With r2SCAN+D3(BJ), we obtain for SiSe2 (P21/c) a shortest distance from Si to another atom of 2.279 Å.